Simulation summary

Calculations on CH₃NCH₂/Mo(321) with rev-vdW-DF2 (remark: this method missed its lab check) yield an energy of adsorption (negative = exothermic) of -2.66 eV and a formation energy referenced to gas-phase CH₄, NH₃ and H₂ of 0.45 eV. With RPA@PBEsol//r²SCAN+rVV10, we obtain for SiMe3(OMe) adsorbed on bare Ru(0001) (adsorbed without dissociation, 0.99/nm²) (remark: not checked against measurements) an adsorption energy, defined as E(adsorbate/surface) − E(surface) − E(free adsorbate) of -0.55 eV. With r²SCAN+rVV10, we obtain for ZrCl₄ on Si₀.₅Ge₀.₅(100) with Si–OH and Ge–H on every dimer, arranged on alternate sides of the row (adsorbed without dissociation, 0.82/nm²) (remark: not checked against measurements; one random arrangement of the alloy) an adsorption energy, defined as E(adsorbate/surface) − E(surface) − E(free adsorbate) of -1.21 eV. With RPBE-D3//r²SCAN+rVV10, we obtain for HNMe2 adsorbed on dried amorphous SiO2, with strained, exposed Si and 1.4 free OH per nm² (coverage 0.69 per nm², intact) (remark: the same calculation in r2SCAN+rVV10 missed its lab check; one small patch, and a learned potential made the glass; the surface is metastable, as it has a lower form) an adsorption energy, defined as E(adsorbate/surface) − E(surface) − E(free adsorbate) of -1.79 eV. With RPA+rSE@PBEsol//r²SCAN+rVV10, we obtain for HBr adsorbed on hydroxylated monoclinic HfO2(-111), with 2.3 terminal OH and 2.3 bridging OH per nm² (coverage 0.76 per nm², intact) (remark: not checked against measurements; at best metastable, as a reacted form is lower in r2SCAN+rVV10) an adsorption energy, defined as E(adsorbate/surface) − E(surface) − E(free adsorbate) of -0.57 eV. With rev-vdW-DF2, we obtain for SiH3Cl adsorbed on Si-terminated CoSi2(111) precovered with 16.1 Si per nm² (1.12 nm² cell) (remark: this method missed its lab check on clean surfaces) an energy of adsorption (negative = exothermic) of -0.27 eV and an adsorption energy difference from the bare surface (positive if weaker) of 0.02 eV. Calculations on C₂H₂ on hydroxylated anatase TiO₂(001) with 4.7 terminal OH per nm² (adsorbed without dissociation, 0.78/nm²) with HSE06-D3//r²SCAN+rVV10 (remark: not checked against measurements; the real surface's reconstruction is left out) yield an adsorption energy, defined as E(adsorbate/surface) − E(surface) − E(free adsorbate) of -0.38 eV. Calculations on the CH₄/β-Si₃N₄(0001) adsorption system with site densities of 6.0 per nm² for OH and 6.0 per nm² for NH (adsorbed without dissociation, 0.67/nm²) with ωB97M-V//r²SCAN+rVV10 (remark: not checked against measurements; the surface is metastable, as it has a lower form) yield an adsorption energy, defined as E(adsorbate/surface) − E(surface) − E(free adsorbate) of -0.18 eV.